Calculated properties

r2SCAN meta-GGA predicts that hexagonal CdS (+1% uniaxial strain along [11-20]) has a strain averaged over the two transverse directions of -0.373 %.
r2SCAN meta-GGA gives CaPdNiP2 (space group I-4m2, #119) (+3.6% uniaxial strain along [001]) a strain averaged over the two transverse directions of -1.120 %.
r2SCAN+rVV10 predicts that SiC (space group P-6m2, #187) (+1% uniaxial strain along [11-20]) has a strain averaged over the two transverse directions of -0.199 %.
HSE06 hybrid DFT predicts that chalcopyrite AgGaS2 (+2.4% uniaxial strain along [110]) has a strain averaged over the two transverse directions of -0.841 %.
r2SCAN meta-GGA gives NaMgBN2 (space group I-4m2, #119) (-2.25% uniaxial strain along [001]) a strain averaged over the two transverse directions of 0.797 %.
r2SCAN+D3(BJ) predicts that TiPtS2Se2 (space group P3m1, #156) (-3% uniaxial strain along [1-100]) has a strain averaged over the two transverse directions of 0.996 %.
r2SCAN meta-GGA predicts that Co2NiGe2 (space group R3m) (+0.8% uniaxial strain along [11-20]) has a strain averaged over the two transverse directions of -0.315 %.
r2SCAN meta-GGA gives Mg8Cu2AlZn (space group P422, #89) (-1% uniaxial strain along [001]) a strain averaged over the two transverse directions of 0.254 %.
r2SCAN meta-GGA gives Ba3Sc2Cu2O5S2 (space group I4/mmm) (-0.75% uniaxial strain along [001]) a strain averaged over the two transverse directions of 0.182 %.
HSE06 hybrid DFT gives FrYSe2 (space group R-3m, #166) (+0.8% uniaxial strain along [11-20]) a strain averaged over the two transverse directions of -0.186 %.
r2SCAN+D3(BJ) gives 3R-NbSe2 (space group R3m) (-1% uniaxial strain along [11-20]) a strain averaged over the two transverse directions of 0.229 %.
r2SCAN+D3(BJ) predicts that CdI2-type HfSe2 (+1% uniaxial strain along [0001]) has a strain averaged over the two transverse directions of -0.048 %.
HSE06 hybrid DFT predicts that CdAs2 (space group I4_122, #98) (+0.8% uniaxial strain along [001]) has a strain averaged over the two transverse directions of -0.292 %.
r2SCAN meta-GGA predicts that Sr3Ti2SnO9 (space group P-3m1, #164) (-2.4% uniaxial strain along [11-20]) has a strain averaged over the two transverse directions of 0.628 %.
r2SCAN meta-GGA gives Hf2NbC3 (space group P-3m1) (+0.8% uniaxial strain along [0001]) a strain averaged over the two transverse directions of -0.163 %.
r2SCAN meta-GGA gives CaLa2Ga3 (space group P4/mmm, #123) (+1.2% uniaxial strain along [001]) a strain averaged over the two transverse directions of -0.481 %.